{"compound": "(110) LiRhAl2 surface", "space_group": "Fm-3m, No. 225", "system": "8.5 Å slab", "method": "PBE", "density of states within about 0.2 eV of the Fermi energy [states/eV per atom]": 0.440}
{"compound": "Hg2SSe", "space_group": "P3m1", "system": "Cd substituting for Hg (site 3 of 6), 1 in 18", "method": "PBEsol", "substitutional energy [eV]": -0.86}
{"compound": "(001) face-centered cubic silver surface", "system": "4.0 Å slab", "method": "r2SCAN", "work function [eV]": 4.41, "measured": "work function 4.64 eV (fcc, single crystal, (001) face)"}
{"compound": "(100) MgAg3 surface", "space_group": "I4/mmm, No. 139", "system": "4.1 Å slab", "method": "PBEsol", "density of states within about 0.2 eV of the Fermi energy [states/eV per atom]": 0.378}
{"compound": "hcp terbium", "method": "PBEsol", "remark": "not the ground state; doubtful: the run may have ended in a false, metastable or unconverged electronic or spin state", "net magnetization [μB per atom]": 7.05, "measured": "saturation moment per atom 9.34 μB (magnetization)"}
{"compound": "Ge2SSe", "space_group": "Pmc21, No. 26", "system": "2D slab, 2-layer-thick film", "method": "LDA", "remark": "doubtful", "conduction band minimum below the vacuum level [eV]": 3.94}
{"compound": "Mo7W", "space_group": "Im-3m, No. 229", "system": "neutral Mo_W center, cell size N_atoms = 32", "method": "LDA", "density of states within about 0.4 eV of the Fermi energy [states/eV per atom]": 0.624}
{"compound": "Sb2SSeTe", "space_group": "R3m, No. 160", "method": "MACE-MPA-0+D3(BJ) (machine-learned potential)", "bulk modulus [GPa]": 41}
{"compound": "BiSbAsPO8", "space_group": "Pm", "method": "LDA", "average volume per atom [Å^3/atom]": 13.6}
{"compound": "6R-TaS2", "space_group": "R3m", "system": "sheet, 3 layers", "method": "r2SCAN", "computed VBM–CBM gap [eV]": 0.00}
{"compound": "CoNi4", "space_group": "C2/m, No. 12", "method": "PBEsol", "smallest interatomic separation [Å]": 2.436}
{"compound": "PtPdSe3S", "space_group": "P21", "method": "HSE06@PBE", "computed largest spacing between adjacent energy levels near the Fermi level [eV]": 1.166, "computed energy gap between occupied and unoccupied states [eV]": 1.166}
{"compound": "(11-20) CdZn2Se3 surface", "space_group": "P3m1, No. 156", "system": "8.1 Å slab", "method": "LDA", "avg. NN distance rNN [Å]": 2.400, "z_max − z_min of the slab's atomic positions [Å]": 6.875, "smallest interatomic separation [Å]": 2.349}
{"compound": "SrPbHfTiO6", "space_group": "I-4, No. 82", "method": "LDA", "remark": "doubtful: it includes the strain energy of another functional's geometry", "ΔH_mix relative to Sr2HfTiO6 (I4/m) and Pb2HfTiO6 (I4/m) [meV atom⁻¹]": -0.928}
{"compound": "copper indium oxide (CuInO2)", "space_group": "R3m, No. 160", "system": "(11-20) face, 7.0 Å slab", "method": "PBEsol", "conduction band minimum below the vacuum level [eV]": 4.61}
{"compound": "SnGe2O6", "space_group": "C2/c, No. 15", "system": "Ga_Sn center, 1 of 4 replaced", "method": "HSE06", "computed largest spacing between adjacent energy levels near the Fermi level [eV]": 3.587, "computed energy gap between occupied and unoccupied states [eV]": 0.599, "total spin moment ms of the cell [Bohr magnetons]": 1, "largest local magnetic moment (spin contribution) [Bohr magnetons]": 0.348}